- PuSi (Pnma): r²SCAN μ_Pu 5.08 μ_B, μ_Si -0.05 μ_B
- Rb₃CeAc₂O₆ (C2/m): r2SCAN+U μ_Ce 0.93 μ_B
- NaEuCoH₆ (F4̄3m): r²SCAN μ_Eu 6.64 μ_B, μ_Co 0.11 μ_B
- Ba3PtO5 (P4/mbm): r²SCAN μ_Pt 0.61 μ_B